Computed values

| Crystal | Space group | System | Theory | Remark | Result | expt. |
|---|---|---|---|---|---|---|
| Ga2In3P4As | I-4m2, No. 119 | 6 GPa | r2SCAN | - | directional harmonic mean hole mass ⟨1/m_h*⟩⁻¹ 0.202 m_0 | - |
| C2H6Hg2O6S2 | C2/c | at 6 GPa | rVV10 | - | directional harmonic mean hole mass ⟨1/m_h*⟩⁻¹ 1.463 m_0 | - |
| SnPt2S3Se3 | P3m1 | -0.8% biaxial strain in the (0001) plane | LDA | - | directional harmonic mean hole mass ⟨1/m_h*⟩⁻¹ 0.711 m_0 | - |
| Bi4La2O8BrCl | I4/mmm, No. 139 | - | PBEsol | - | directional harmonic mean hole mass ⟨1/m_h*⟩⁻¹ 0.928 m_0 | - |
| Zn8SeTe7 | Pmm2 | - | LDA | - | directional harmonic mean hole mass ⟨1/m_h*⟩⁻¹ 0.172 m_0; 50th-percentile optical transition energy 4.273 eV | - |
| C30H36Br2N2O4 | P-1, No. 2 | 1.5 GPa | HSE06+D3(BJ) | doubtful | directional harmonic mean hole mass ⟨1/m_h*⟩⁻¹ 2.078 m_0 | - |
| GaCuSeS | P-4, No. 81 | - | PBEsol | - | directional harmonic mean hole mass ⟨1/m_h*⟩⁻¹ 0.250 m_0 | - |
| Cs2SeCl2Br4 | I4/mmm, No. 139 | - | PBEsol | doubtful | directional harmonic mean hole mass ⟨1/m_h*⟩⁻¹ 0.964 m_0 | - |
| MoWS3Te | - | 2D form | r2SCAN | - | directional harmonic mean hole mass ⟨1/m_h*⟩⁻¹ 2.978 m_0 | - |
| phosphoric acid (H3PO4) | Cm, No. 8 | - | LDA | doubtful | directional harmonic mean hole mass ⟨1/m_h*⟩⁻¹ 2.093 m_0 | - |
| ZnAl2Se4 | R-3m | - | r2SCAN+D3(BJ) | - | directional harmonic mean hole mass ⟨1/m_h*⟩⁻¹ 0.685 m_0 | - |
| cadmoselite (cadmium selenide) | - | uniaxially strained by +1.2% along [1-100] | optB88-vdW | - | directional harmonic mean hole mass ⟨1/m_h*⟩⁻¹ 0.150 m_0; E(ε) − E(0) 0.440 meV per atom; axial stress under uniaxial loading (tensile positive) 0.437 GPa | unstrained CdSe (P63mc): hole mass = 0.6 m_e (density-of-states) |
| Bi2SSe2 | C2/m, No. 12 | 0.5 GPa | mTASK | - | directional harmonic mean hole mass ⟨1/m_h*⟩⁻¹ 0.736 m_0 | - |
| IrCs2F5 | P4/mmm, No. 123 | - | HSE06 | doubtful | directional harmonic mean hole mass ⟨1/m_h*⟩⁻¹ 4.454 m_0 | - |
| CdPb5SeTe5 | P3m1, No. 156 | biaxially strained by -2.4% in the (0001) plane, cell otherwise fixed | SCAN+rVV10 | - | directional harmonic mean hole mass ⟨1/m_h*⟩⁻¹ 0.152 m_0 | - |
| CaC2 | I4/mmm | +4.5% biaxial strain in the (001) plane, other dimensions held | mBJ | - | directional harmonic mean hole mass ⟨1/m_h*⟩⁻¹ 1.245 m_0 | - |
| RhAuSe2 | P63/mmc, No. 194 | - | LAK | - | directional harmonic mean hole mass ⟨1/m_h*⟩⁻¹ 1.109 m_0 | - |
| Ga2BaTe4 | Cccm, No. 66 | - | r2SCAN | doubtful | directional harmonic mean hole mass ⟨1/m_h*⟩⁻¹ 0.609 m_0 | - |
| Cu2CaSiS3Se | Cm | - | PBEsol | - | directional harmonic mean hole mass ⟨1/m_h*⟩⁻¹ 0.658 m_0; VRH shear modulus G 18.65 GPa; isotropic Young's modulus in the Voigt–Reuss–Hill (VRH) scheme 51.19 GPa; ν_VRH 0.373; longitudinal wave speed c_L in a polycrystal 4.890 km/s | - |
| C2H7N3O2 | P-1, No. 2 | - | mBJ | doubtful | directional harmonic mean hole mass ⟨1/m_h*⟩⁻¹ 5.518 m_0 | - |
| Pb2HfS4 | Pbam | - | mBEEF | doubtful | directional harmonic mean hole mass ⟨1/m_h*⟩⁻¹ 0.554 m_0 | - |
| Cd2Pb3Se2Te3 | R3m, No. 160 | - | r2SCAN | - | directional harmonic mean hole mass ⟨1/m_h*⟩⁻¹ 0.647 m_0 | - |
| HgPb5SeTe5 | P3m1, No. 156 | - | TASK | - | directional harmonic mean hole mass ⟨1/m_h*⟩⁻¹ 0.856 m_0 | - |
| TlIn4I5 | R-3m | - | LAK | doubtful | directional harmonic mean hole mass ⟨1/m_h*⟩⁻¹ 0.324 m_0 | - |